Calculated properties

Crystal; Space group; Case; Functional; Result
Ti2HgN2; P4mm; at 5 GPa; PBEsol; ΔV/V -4.895 %
sodium antimonate; R-3; in the unit cell of NaBiO3; PBE; m_e* 0.36 m₀